First-principles data

- Lu₂Co₁₅Ru₂ intermetallic (P6₃/mmc): PBEsol+DMFT at 600 K with a fixed double counting magnetic-ion share of the DMFT DOS at the gap edge where that share is smaller (0 if gapless or if a wide band sets the gap) 0.00 %
- TaVFe2SnSb (P-4m2), double counting: fixed, bands: r2scan, kelvin: 600: r²SCAN+DMFT at 600 K with a fixed double counting magnetic-ion share of the DMFT DOS at the gap edge where that share is smaller (0 if gapless or if a wide band sets the gap) 0.00 %
- MnPd₄H (manganese palladium hydride) (P4/mmm): r²SCAN+DMFT at 600 K with a fixed double counting magnetic-ion share of the DMFT DOS at the gap edge where that share is smaller (0 if gapless or if a wide band sets the gap) 0.00 %, DMFT lasting moment m averaged over the Mn sites 4.27 μB
- Cr₃S₄ (chromium sulfide) (I4₁/amd), double counting: fixed, bands: pbesol, kelvin: 600: PBEsol+DMFT at 600 K with a fixed double counting magnetic-ion share of the DMFT DOS at the gap edge where that share is smaller (0 if gapless or if a wide band sets the gap) 0.00 %, DMFT lasting moment m averaged over the Cr sites 3.37 μB
- HfCrAs (P-62m), double counting: fixed, bands: pbesol, kelvin: 600: PBEsol+DMFT at 600 K with a fixed double counting magnetic-ion share of the DMFT DOS at the gap edge where that share is smaller (0 if gapless or if a wide band sets the gap) 0.00 %